Calculated properties

Compound & Symmetry & Theory & Remark & E$_f$ [eV atom⁻¹] \\
\hline
TaCoSi & F$\bar{4}$3m & MS2 & - & -0.5 \\
PbGaAlS$_4$ & P4/nbm & MACE-MPA-0 (machine-learned potential) & - & -0.8 \\
IrPt$_5$ & C2/m & AM05 & doubtful: it includes the strain energy of another functional's geometry & 0.0 \\
ScBr$_2$I & C2/m & r²SCAN+rVV10 & - & -1.7 \\